Calculated properties

Calculations on MgZr2Sn (P4/mmm) with DFT-r2SCAN yield an elastic constant C13 of 70.72 GPa, an elastic constant C33 of 132.6 GPa, an elastic constant C44 of 79.68 GPa, a Poisson's ratio (Hill average) of 0.270, a longitudinal speed of sound in a polycrystal of 5.024 km/s and a transverse speed of sound in a polycrystal of 2.820 km/s.
With DFT-r2SCAN, we obtain for Ti$_{2}$Sn$_{2}$TeS$_{3}$Se$_{4}$ (P1) a highest zone-centre vibration of the computed cell of 432.3 cm⁻¹ and an energy of mixing from TiSnS2Se2 and TiSnTe2Se2 in the C2 structure of 4.065 meV/atom.
Calculations on Sc$_{2}$Ge (P4/nmm) with r2SCAN+rVV10 yield a volume of 20 Å³/atom.
Calculations on InGeSb (P2$_{1}$3) with DFT (LDA) yield a density of states within about 0.4 eV of the Fermi level of 0.588 states/eV per atom.
With r2SCAN+D3(BJ), we obtain for Ag$_{3}$SeF (R3) (remark: doubtful) a mean electronic relative permittivity of 7.585 and a long-wavelength refractive index (mean over directions) of 2.754.
With optB88-vdW, we obtain for KAuS$_{2}$ (P4/mbm) a hole mass (harmonic mean over directions) of 2.183 m_e.
With DFT-PBEsol, we obtain for Co$_{7}$Au (Fm$\bar{3}$m) a lowest optical phonon at the zone centre (negative if imaginary) of 90.01 cm⁻¹.
Calculations on In$_{4}$AlSb$_{3}$P$_{2}$ (Cm) (biaxially strained by -0.5% in the (001) plane) with DFT-PBEsol (remark: doubtful: the gap is so narrow that the bands may be crossed or inverted) yield a calculated band gap of 0.0 eV.
Calculations on Cs$_{2}$K$_{3}$ClI$_{4}$ (Immm) with DFT-r2SCAN yield a volume of 48 Å³/atom.
With DFT-PBEsol, we obtain for InAl$_{3}$Sb$_{4}$ (P$\bar{4}$3m) a volume of 31 Å³/atom.
With r2SCAN50, we obtain for Cs$_{2}$HgPbCl$_{6}$ (Fm$\bar{3}$m) a volume of 32 Å³/atom.
Calculations on K$_{2}$ThSnS$_{4}$ (P2/m) with WC yield a mean electron mass of 0.92 m_e.
With DFT (LDA), we obtain for In$_{4}$N$_{3}$P (Pm) (remark: doubtful: it includes the strain energy of another functional's geometry) an energy of formation of -0.2 eV/atom.
With r2SCAN+D3(BJ)-ATM, we obtain for CsRb4ICl4 (Imm2) (remark: doubtful) a hole mass (harmonic mean over directions) of 2.012 m_e.
With DFT-HSE06, we obtain for MgCdZn2S4 (I-42m) a calculated band gap of 3.2 eV.
Calculations on AlBAsSb (Pmm2) with DFT-PBEsol yield a transverse speed of sound in a polycrystal of 3.173 km/s and an elastic Debye temperature of 382.6 K.
With RPA@r2SCAN, we obtain for SiN (Pnnm) an energy of formation of -0.9 eV/atom.
Calculations on Sn$_{3}$Pb$_{2}$Si$_{3}$ (Amm2) with DFT-HSE06 yield a volume of 30 Å³/atom.
With DFT-PBEsol, we obtain for ScAuCo4 (F-43m) a lowest optical phonon at the zone centre (negative if imaginary) of 115.1 cm⁻¹.
With r2SCAN+D3(BJ)-ATM, we obtain for CaSr3S4 (P4/mmm) (+3% biaxial strain in the (100) plane) a volume of 27 Å³/atom.
With DFT-PBEsol, we obtain for CaZn2Si2 (I4/mmm) a lowest optical phonon at the zone centre (negative if imaginary) of -32.92 cm⁻¹.
With DFT-PBEsol, we obtain for La$_{2}$CrMoO$_{8}$ (C2) (+3% strain applied along the [001] axis) a largest spin moment on one atom of 1.437 μB, an energy relative to the unstrained cell of 0.507 meV/atom and a uniaxial stress, positive in tension of 0.035 GPa.
Calculations on InAl2NAs2 (Imm2) with MVS yield a calculated smallest direct gap of 1.101 eV.
Calculations on Cr$_{4}$In (P$\bar{1}$) with rev-vdW-DF2 yield a density of states within about 0.4 eV of the Fermi level of 0.851 states/eV per atom.
Calculations on NaLaAuP (F$\bar{4}$3m) with DFT-PBEsol yield an energy of formation of -0.7 eV/atom.
Calculations on Mn<sub>2</sub>SiSnY (Cmcm) with r2SCAN+rVV10 yield a density of states within about 0.4 eV of the Fermi level of 0.545 states/eV per atom, a spin polarisation near the Fermi level of -36.54 %, a largest spin moment on one atom of 3.675 μB and an energy of mixing from YMn2Si2 and YMn2Sn2 in the I4/mmm structure of 49.60 meV/atom.
Calculations on HfZr$_{3}$Ti$_{2}$N$_{6}$ (P$\bar{3}$m1) with N12 yield a density of states within about 0.4 eV of the Fermi level of 0.366 states/eV per atom.
With DFT-r2SCAN, we obtain for CdMnS2 (Pmm2) (remark: not the ground state) a calculated band gap of 1.0 eV. Experimentally, Mn0.5Cd0.5S (alloy) has an optical gap of 2.24 eV (powder, direct-gap plot, (αhν)^2, diffuse reflectance Tauc plot).
Calculations on BiO$_{2}$ (bismuth tetroxide) (C2/c) with DFT-PBEsol yield a static permittivity of 30.
With M05, we obtain for SiGe (P$\bar{3}$m1) (biaxially strained by +1.5% in the (0001) plane) a calculated smallest direct gap of 1.466 eV.
Calculations on Ba$_{2}$WO$_{5}$ (Pnma) with DFT-r2SCAN (remark: without LO-TO splitting) yield a top optical phonon of 842 cm-1.
With r2SCAN-L, we obtain for V$_{6}$IrGa (Pm$\bar{3}$) a density of states within about 0.2 eV of the Fermi level of 0.957 states/eV per atom.